[r²SCAN] tetragonal Ru3RhAl4 (110) (space group #123), 4.2 Å film: density of states within about 0.2 eV of the Fermi level = 1.063 states/eV per atom
[HSE06] orthorhombic ScRh6Ga5 (010) (space group #65), 12.8 Å film: density of states within about 0.2 eV of the Fermi level = 0.281 states/eV per atom
[SG4] PtNi3Al6 (space group P3m1): density of states within about 0.2 eV of the Fermi level = 0.245 states/eV per atom
[HSE06] ScTi2Ga4 (space group I4/mmm), (101) surface, 4.2 Å film: density of states within about 0.2 eV of the Fermi level = 0.852 states/eV per atom
[r²SCAN] tetragonal CoAu2Zn5 (100) (space group #139), 9.8 Å film: density of states within about 0.2 eV of the Fermi level = 0.348 states/eV per atom
[r2SCAN+D3(BJ)] tetragonal SrPdZnSn2 (100) (space group #129), 4.5 Å film: density of states within about 0.2 eV of the Fermi level = 0.501 states/eV per atom
[r²SCAN] Ni3Cu4 (space group C2/m), (001) surface, 10.4 Å film: density of states within about 0.2 eV of the Fermi level = 0.744 states/eV per atom, spin polarisation near the Fermi level = -52.46 %, largest spin moment on one atom = 0.685 μB
[PBEsol] tetragonal CoPt (101) (space group #129), 10.0 Å film: density of states within about 0.2 eV of the Fermi level = 1.057 states/eV per atom, spin polarisation near the Fermi level = -49.70 %, largest spin moment on one atom = 1.968 μB
[PBEsol] PuNiC2 (space group Amm2): density of states within about 0.2 eV of the Fermi level = 1.596 states/eV per atom, mean Fermi velocity = 0.900 10⁵ m/s, spin polarisation near the Fermi level = 80.83 %, largest spin moment on one atom = 4.492 μB
[HISS] Ag3CuAl3 (space group I4mm), (110) surface, 4.2 Å film (remark: doubtful): density of states within about 0.2 eV of the Fermi level = 0.234 states/eV per atom
[HISS] Nb3WMo2, slab cut parallel to the (010) plane, about 8 Å thick ({100} on the underlying tetragonal axes): density of states within about 0.2 eV of the Fermi level = 0.770 states/eV per atom
[MS0] hexagonal Zr4SnC2Sb (11-20) (space group #187), 6.7 Å film: density of states within about 0.2 eV of the Fermi level = 0.565 states/eV per atom
[BEEF-vdW] tetragonal Rh2ZnGe (110) (space group #123), 6.4 Å film: density of states within about 0.2 eV of the Fermi level = 0.491 states/eV per atom
[optPBE-vdW] monoclinic Pd8SbTe2 (100) (space group #12), 21.4 Å film: density of states within about 0.2 eV of the Fermi level = 0.452 states/eV per atom
[PBEsol] tetragonal Zr4VCN4 (110) (space group #107), 6.8 Å film: density of states within about 0.2 eV of the Fermi level = 0.428 states/eV per atom, spin polarisation near the Fermi level = 9.05 %, largest spin moment on one atom = 0.960 μB
[r2SCAN+SOC] monoclinic Ta3V2C5 (100) (space group #12), 17.7 Å film: density of states within about 0.2 eV of the Fermi level = 0.321 states/eV per atom
[HSE06] tetragonal LaPd6Te2 (space group #107): density of states within about 0.2 eV of the Fermi level = 0.353 states/eV per atom
[PBEsol+SOC] tetragonal Sr2IrCuO6 (space group #87) (remark: not the ground state): density of states within about 0.2 eV of the Fermi level = 0.884 states/eV per atom, largest spin moment on one atom = 0.003 μB
[PBEsol] Sr6ZnBi2 (space group P-62m), (10-10) surface, 15.3 Å film: density of states within about 0.2 eV of the Fermi level = 0.626 states/eV per atom
[PBEsol] YRhPdZn (space group F-43m), (110) surface, 4.5 Å film: density of states within about 0.2 eV of the Fermi level = 0.429 states/eV per atom
[BLYP] cubic ScFeIrRh (110) (space group #216), 8.7 Å film: density of states within about 0.2 eV of the Fermi level = 0.655 states/eV per atom, spin polarisation near the Fermi level = -13.71 %, largest spin moment on one atom = 3.068 μB
[LDA] CoPd5 (space group Cmmm), (100) surface, 7.6 Å film: density of states within about 0.2 eV of the Fermi level = 1.662 states/eV per atom, largest spin moment on one atom = 2.160 μB
[MS-B86bl] YbAuSb, slab cut parallel to the (10-10) plane, about 8 Å thick, with Ag for the outermost Au: density of states within about 0.2 eV of the Fermi level = 0.143 states/eV per atom
[PBEsol] rutile-type IrO2 (100), 6.7 Å film (remark: doubtful: the cells may differ in a second way, such as a distortion that only some of them made, so their differences needn't come from the stated change): density of states within about 0.2 eV of the Fermi level = 0.779 states/eV per atom